Computed values

Pb₂Cs₂TeS₂ (space group C2/m, #12) by r²SCAN+rVV10 shifted to the HSE06 gap → α_direct at λ = 589 nm 7.4 per μm
MnAgRbCl₅ (space group C2/c, #15) by r²SCAN+U+rVV10 shifted to the HSE06 gap → α_direct at λ = 589 nm 16 per μm
PuP2IO8 (space group C2/m) by r²SCAN shifted to the HSE06 gap → α_direct at λ = 589 nm 4.1 per μm
NaLi2Cu2O4 (space group C2/m) by r²SCAN shifted to the HSE06 gap → α_direct at λ = 589 nm 17 per μm